CaGeF6 (Fm-3m): theory against experiment

### Lattice constant a
| source | value | notes |
|---|---|---|
| hybrid DFT (HSE06) | 8.108 Å | calculated |
| DFT (r2SCAN) | 8.082 Å | calculated |
| experiment | 7.96 Å | ordered ReO3 type, high-temperature form, at or above 390 K |